First-principles data

formula, space group, system, functional, remark, e²qQ/h of ⁴⁷Ti [MHz], η
rutile TiO2, "P42/mnm, No. 136", "Mo_Ti, charge 0, spin 1, about C2h symmetry, nucleus: Ti with 6 O at 1.93 to 1.98 Å, 3.58 Å from the atom with the most spin, mean of 2 alike", HSE06, not checked against measurements, -13.7, 0.40